amorphous WO<sub>3</sub> with 4.1 OH/nm² (model of the native oxide on W), H2O adsorbed on a full inhibitor layer of ethanol (bound by EtOH + OH* → C2H5O* + H2O; 3.4 per nm²), in-plane cell area 1.46 nm², pressure of the gas 10 Pa by transition-state theory on r²SCAN+rVV10 (remark: this method missed its lab check on layers' densities and losses; one patch of a glass that a learned potential made) => log10 of the equilibrium fractional coverage by the intact molecule, ignoring reactions (250 °C) -6.8
methylated amorphous SiO2 (a model of SiOCH), with 2.8 Si-CH3 and 1.4 OH per nm², reaction Ru(tmm)(CO)3 → Ru(tmm)(CO)2* + CO (Ru(tmm)(CO)3 = tricarbonyl(trimethylenemethane)ruthenium) at a full inhibitor layer of 1,3-diisopropylimidazol-2-ylidene (bound by IiPr + H* → C9H17N2*; 0.7 per nm²), 1.45 nm² cell by optB88-vdW//r²SCAN+rVV10 (remark: not checked against measurements; from a constrained structure, not a true saddle; one patch of a glass that a learned potential made; the slab may have a lower form) => transition-state energy (relative to the separated reactants) 1.80 eV, activation barrier (from the adsorbed state) 2.56 eV, shift of the transition-state energy by the inhibitor (inhibited less uninhibited surface, each at its best site) 0.86 eV
clean (110) facet of W, reaction Hf(NEtMe)4 → Hf(NEtMe)3* + NEtMe* (Hf(NEtMe)4 = tetrakis(ethylmethylamido)hafnium) at a full inhibitor layer of butanethiol (bound by BuSH → C4H9S* + ½ H2; 6.1 per nm²), in-plane cell area 1.48 nm², pressure of the gas 10 Pa by transition-state theory on r²SCAN+rVV10 (remark: not checked against measurements; a surface atom is drawn up, over an unknown barrier; from a constrained structure, not a true saddle; the final products' energy is unknown; with estimated vibrations) => log10 of the net rate per site in s⁻¹, ignoring competing reactions (150 °C) -122.5, log10 of the net rate per site in s⁻¹, ignoring competing reactions (250 °C) -100.4, log10 of the net rate per site in s⁻¹, ignoring competing reactions (350 °C) -85.4
clean (110) facet of Mo, reaction MoF6 → MoF4* + F* + F* at a full inhibitor layer of acetic acid (bound by AcOH → C2H3O* + O* + ½ H2; 3.9 per nm²), less one molecule per cell,, 1.54 nm² surface unit cell by rev-vdW-DF2//r²SCAN+rVV10 (remark: not checked against measurements; other bonds change too) => reaction energy (from the separated reactants to the adsorbed products) -1.62 eV
bare TiN(100) surface, reaction Mo(CO)6 → Mo(CO)5* + CO* at a full inhibitor layer of hexanethiol (bound by HexSH → C6H13S* + ½ H2; 5.6 per nm²), less one molecule per cell,, in-plane cell area 1.78 nm², pressure of the gas 10 Pa by transition-state theory on rev-vdW-DF2//r²SCAN+rVV10 (remark: not checked against measurements; from a constrained structure, not a true saddle; the final products' energy is unknown; with estimated vibrations) => log10 of the net rate per site in s⁻¹, ignoring competing reactions (150 °C) -78.0, log10 of the net rate per site in s⁻¹, ignoring competing reactions (250 °C) -63.5, log10 of the net rate per site in s⁻¹, ignoring competing reactions (350 °C) -53.6
clean (0001) facet of Ru, reaction Ru(tmm)(CO)3 → Ru(tmm)(CO)2* + CO* (Ru(tmm)(CO)3 = tricarbonyl(trimethylenemethane)ruthenium) at a full inhibitor layer of (3-aminopropyl)triethoxysilane (bound by APTES → SiC9H22NO3* + ½ H2; 1.3 per nm²), less one molecule per cell,, in-plane cell area 1.57 nm², pressure of the gas 10 Pa by transition-state theory on rev-vdW-DF2//r²SCAN+rVV10 (remark: not checked against measurements; from a constrained structure, not a true saddle; with estimated vibrations) => log10 of the reverse rate constant in s⁻¹ (250 °C) 11.0, log10 of the reaction probability per collision (250 °C) 0.0
H/Si(100)-(2×1) at one H per dimer atom, reaction Si-H* + Hf(OiPr)4 → Si-Hf(OiPr)3* + iPrOH (Hf(OiPr)4 = tetraisopropoxohafnium), 2.36 nm² surface unit cell by r²SCAN+rVV10 => length of the new Hf-Si bond in the product 2.71 Å
amorphous-like RuO<sub>2</sub> layer on Ru(0001) with 3.8 surface OH per nm² (modelling Ru's native oxide), tetrakis(dimethylamido)hafnium adsorbed on a full inhibitor layer of 3-hexyne (bound by hexyne → C6H10*; 0.6 per nm²), 1.57 nm² surface unit cell by rev-vdW-DF2//r²SCAN+rVV10 (remark: not checked against measurements; its electronic state is in doubt; one patch of a glass that a learned potential made) => molecular adsorption energy (negative if bound) -2.60 eV